- Cd1 S6 V2 (C2/m): rev-vdW-DF2 volume per atom 18.8 Å^3/atom
- Au2 Pt1 Ti3 (P4/mmm), at the lattice parameters of Sc$_{3}$PtAu$_{2}$: HSE06 hybrid DFT calculated bandgap 0.00 eV
- Po1 Y1 (P6$_{3}$/mmc): r²SCAN+SOC heat of formation -1.00 eV per atom
- Ca2 Co1 O2 S2 Zn1 (P3m1): r2SCAN meta-GGA heat of formation -2.00 eV per atom
- Al4 Cu1 Ni1 Rh6 (I4/mmm), (001) plane strained biaxially by -2.4%: DFT (PBEsol) net spin moment 0.11 μB/atom
- Se1 Sn1 Te1 Zn1 (P6$_{3}$mc): AK13 hole effective mass (harmonic mean over directions) 0.421 m₀
- Au2 Ru3 Sc6 (Immm): HSE06 hybrid DFT heat of formation -0.68 eV per atom
- C$_{17}$H$_{22}$B$_{10}$ (P$\bar{1}$), under an applied pressure of 4 GPa: rVV10 (remark: doubtful) hole effective mass (harmonic mean over directions) 2.489 m₀